## Fe(NH₂OH)(H₂O)₅³⁺ (aq), octahedral, sextet, ligand bound by 1 O on N, protonated at amine N; ligand, in any protonation state: hydroxylamine
B3LYP-D4/C-PCM with no outer waters results
bond length from Fe to the ligand's O on N: 1.902 Å
min. Fe–water bond length: 2.050 Å
longest Fe–OH2 bond length: 2.097 Å